First-principles data

[r2SCAN meta-GGA] zinc-blende gallium arsenide, Ti dopant on a Ga site, charge +1, atom: As with 1 Ti at 2.47 Å and 3 Ga at 2.49 Å, 2.5 Å from the defect: ground-state partial charge on arsenic from Bader analysis = -0.86 e, Bader charge difference Δq of As (defective minus pristine crystal) = -0.19 e